First-principles data

ωB97X-D3(BJ) gives the vapor-phase protolysis VOCl$_{3}$ + CH$_{3}$CH(CH$_{3}$)OH -> VO(CH$_{3}$CH(CH$_{3}$)O)Cl$_{2}$ + HCl a reacting V-Cl bond length in reactant 1 of 2.12 Å, a V–Cl Mayer bond order in the first reactant (reacting bond) of 1.12, a Hirshfeld atomic charge on vanadium in reactant 1 of 0.45 e, a length of the reacting H–O bond in the second reactant of 0.96 Å and a Mayer bond order (MBO) of the reactive H–O bond in the second reactant of 0.98.